* amorphous In-Zn oxide (In:Zn = 2:1), O atom (bonded to 4 In at 2.11 to 2.30 Å), defect-free, quenched sample 4: HSE06 on r2SCAN geometries (remark: such values missed their lab check; a learned potential made the glass) NQCC C_Q for ¹⁷O 4.67 MHz
* tantalum (110) surface, bare before adsorption, with 13.0 × 10¹⁴ Cl atoms/cm² adsorbed, reaction Cl(g) → Cl(surface), 0.92 nm² slab cell: r2SCAN+rVV10 (remark: this method missed its lab check) mean reaction energy between zero coverage and this coverage -4.24 eV
* bare (100)-oriented TiN surface, ordered monolayer of the carboxylic acid C7H5F9O2 (R-COOH → RCOO* + ½ H2, R = 1H,1H,2H,2H-perfluorohexyl), packing density 2.8 molecules/nm², 1 per supercell: rev-vdW-DF2 (remark: this kind of calculation missed its lab check; such tilts were far too large) tilt angle of the tails relative to the surface normal 54 deg
* first transition state (TS1) for HF₂⁻ attack on Si(GeH₃)(OH)₂-GeH₃ (a cluster representing SiGe) leading to Si–Ge bond rupture in water, 1 further explicit water, etchant at 1 mol/L, associative path; at this point: Si-F forms: ωB97M-V/SMD//B3LYP-D4 Wiberg bond index (WBI) for the Si-Ge bond to the departing group 0.90, intrinsic atomic orbital partial charge on the central silicon atom 1.19 e, IAO atomic charge on the departing Ge atom 0.14 e, Wiberg index for the partially formed Si-F bond 0.17
* amorphous ternary oxide containing indium and gallium in a mole ratio of 2 to 1, O atom (neighbours Ga at 1.85 Å (which has 4 O), In at 2.08 Å (5 O), In at 2.31 Å (5 O); 2.19 Å from the defect) at an O vacancy (charge +2; the missing O was bonded to 2 In and 2 Ga; nearest metals In at 2.1 Å, Ga at 2.2 Å, In at 2.2 Å, Ga at 2.5 Å and Ga at 3.7 Å): LAK with a full core hole on r2SCAN geometries (remark: such values missed their lab check; a learned potential made the glass) oxygen K-edge absorption threshold shift ΔE relative to the same atom in the absence of the defect -0.91 eV, O K-edge absorption centroid shift relative to the same atom without the defect -0.16 eV
* polar orthorhombic (Pca21) ZrO2 with La on 6.25% of the cation sites and compensating vacancies on 1.56% of the O sites, (111) film at -1% biaxial strain, one quasi-random Zr30La2O63 cell, uniform polarization reversal with oxygen crossing the cation planes, through Pbcm: DFT (LDA) (remark: the same calculation in r2SCAN+rVV10 missed its lab check; real films switch at far lower fields) forward intrinsic coercive field (maximum-slope estimate from the switching path) 14.8 MV/cm, ideal coercive field from the steepest point of the switching energy profile, backward 14.0 MV/cm
* the gas-phase ion-pair formation e⁻ + Pt(CO)3(NMe3) → Pt(CO)2(NMe3)⁻ (as loosely held pieces) + CO⁺ + e⁻: ωB97M-V//ωB97X-D3(BJ) (remark: not checked against measurements) 0 K thermochemical threshold energy 14.44 eV
* nickel monoaluminide (NiAl) [#221], (110)[001] shear superimposed on a constant hydrostatic tensile stress of 2 GPa, other stress components relaxed, stress and strain relative to the hydrostatic state: DFT-r2SCAN lowest vibrational frequency of a small supercell strained 14% in shear (rigid translations removed, imaginary shown as negative) 2.06 THz, lowest vibrational frequency of a small supercell strained 17.5% in shear (rigid translations removed, imaginary shown as negative) 1.21 THz
* amorphous In-Ga-Zn oxide (In:Ga:Zn = 4:1:1), In atom (with a share of the trapped electrons; neighbours O at 2.10, 2.14 and 2.41 Å; nearest metal Zn at 2.80 Å; 1.52 Å from the defect) at an O vacancy (charge 0; the missing O was bonded to 3 In and 2 Zn; nearest metals In at 1.5 Å, In at 2.3 Å, In at 2.4 Å, Zn at 2.4 Å and Zn at 2.5 Å): r2SCAN ΔSCF (remark: not checked against measurements; a learned potential made the glass) EB(In 3d) − ⟨EB(In 3d, defect-free film)⟩ 0.08 eV
* amorphous Ga₂O₃ (a-Ga₂O₃), O atom (bonded to 3 Ga; 2.99 Å from the defect) at interstitial H (charge -1; as a hydroxyl; nearest metals Ga at 2.4 Å, Ga at 2.6 Å, Ga at 2.6 Å, Ga at 2.7 Å and Ga at 2.8 Å): DFT-r2SCAN (remark: not checked against measurements; a learned potential made the glass; metals trap two of the electrons; includes a lasting rearrangement of the glass; without the cell's charged background, about 0.2 eV higher per unit of positive charge; with the core hole its sign may differ) initial-state O 1s core-level binding energy shift relative to the O average in the defect-free film -0.06 eV, change in the atom's initial-state O 1s binding energy on introducing the defect -0.25 eV
* Ni substituting for W at the (114)[1-10] symmetric tilt grain boundary in C11b WSi2, substituting for W 2.5 Å from the boundary plane, one solute atom per 0.82 nm²: DFT-r2SCAN (remark: not checked against measurements) E_seg vs. substitutional solute in bulk WSi₂ (E_seg < 0: segregation favored) -0.53 eV
* missing O atom with 2 H atoms added, near the boundary of amorphous Al₂O₃ on amorphous SiO₂, 1.7 Å into the a-SiO₂ from interface 1: DFT-HSE06 (remark: one site in one model; this method missed its lab check) Fermi-contact term A_iso for Si-29, atom of highest spin density, q = +1 -933.3 MHz